CsCl-type TlI (Pm-3m) was studied in B3PW91, where its calculated lowest direct band-gap energy E_dir equals 3.057 eV. As measured, TlI (Cmcm) has a band gap of 2.8 eV.